First-principles data

* methyl-capped low-cristobalite SiO₂(101) with 2.4 trimethylsiloxyl groups and 2.4 OH per nm², etch step (*O)Si(CH3)3 + FNO(g) → (*O)SiF(CH3)2 + CH3(NO)(g) (FNO replacing CH3), cell area 1.63 nm²: ωB97M-V//r2SCAN+rVV10 (remark: not checked against measurements; a better way to the gas may need less; a structure isn't fully relaxed) energy of the desorbed gaseous product relative to its adsorbed state 0.38 eV